First-principles data

Q: What does r2SCAN meta-GGA give for Nb1 P1 V2 (#86)?
A: The density ρ is 6.65 g/cm³, the signed distance to the hull of all other phases (positive above) is 96 meV/atom, the cohesive energy per atom is 5.46 eV/atom and the total DOS at the Fermi energy is 0.60 per eV per atom.